First-principles data

Crystal & Space group & Method & Result & measured \\
\hline
AcAlAu & Pnma, orthorhombic & r²SCAN & density 9.95 g/cm³; energy above competing phases 63 meV/atom; cohesive energy 4.22 eV/atom; states at Fermi level 0.79 per eV per atom & - \\
Si: silicon with 2 Cu and 1 Si added, structure feed73 & - & PBEsol & energy from the start 0.58 eV & - \\
S$_3$Sn$_2$Sr & P-3m1, trigonal & r²SCAN & volume 26 Å³/atom & - \\
BaCu & P63/mmc & r²SCAN & volume 36 Å³/atom & - \\
cubic perovskite cesium calcium fluoride & - & HSE & calculated band gap 9.3 eV & - \\
BiB3O6 & P3c1 & r²SCAN & density 3.31 g/cm³; cohesive energy 5.97 eV/atom & BiB3O6 (α, C2): density = 5.033 g/cm³ (single crystal) \\
ZrTa3C4 & Pm-3m & r²SCAN & net moment 0.0 μB/atom & - \\
Fe2AsP & P21/c & r²SCAN & density 7.18 g/cm³; energy above competing phases 24 meV/atom; cohesive energy 4.16 eV/atom; states at Fermi level 0.11 per eV per atom & - \\
ErMo6Se8 & R-3 & r²SCAN & density 7.45 g/cm³; energy above competing phases 23 meV/atom; states at Fermi level 0.50 per eV per atom & - \\
Ca$_2$Sb$_2$ThZr & P-4m2, tetragonal & r²SCAN & energy of formation -0.9 eV/atom & - \\
S$_4$SnZr & P2/m, monoclinic & HSE06+D3 & calculated least direct gap 1.37 eV; density 4.31 g/cm³; energy above competing phases 74 meV/atom & - \\
O$_7$P$_2$Pb & P2$_1$, monoclinic & r²SCAN+rVV10 & density 4.58 g/cm³; energy above competing phases 35 meV/atom; cohesive energy 4.98 eV/atom & - \\